Computed values

The Ta_Hf-H_i complex in monoclinic HfO2 (space group P2_1/c) (charge +1, spin 1/2, about C1 symmetry, nucleus: Hf with 7 O at 2.04 to 2.24 Å, 3.41 Å from the atom with the most spin) was studied in r2SCAN on HSE06 geometries (remark: hardly checked against measurements for such a metal; this charge is never the stable one; the isotropic part lacks core polarization), where its isotropic ¹⁷⁷Hf hyperfine coupling a equals 7.80 MHz and its axial ¹⁷⁷Hf hyperfine coupling b (A∥ = a + 2b) equals -0.17 MHz.